First-principles data

When O-vacancy defect near the interface between Al₂SiO₅ and GaN(0001) (3.3 Å into a-Al₂SiO₅, interface 1 = Ga-face (0001) GaN in contact with Al₂SiO₅, site bonded to 2 Al + 1 Si) is calculated with HSE06 hybrid DFT (remark: one site in one model; a metastable level; this method missed its lab check; includes rebonding), the vertical level above valence band of GaN (charge +1 to 0) is 3.53 eV, the relaxation energy after the vertical transition (charge +1 to 0) is 1.81 eV, the vertical level above valence band of GaN (charge 0 to +1) is -0.16 eV, the relaxation energy after the vertical transition (charge 0 to +1) is 1.88 eV and the mass-weighted displacement ΔQ between the charge states (+1/0) is 10.5 amu^½ Å.